{"compound": "Cs2GeSeTe", "space_group": "P21/m", "method": "r²SCAN", "remark": "doubtful: it includes the strain energy of another functional's geometry", "ΔH_f [eV per atom]": -0.87}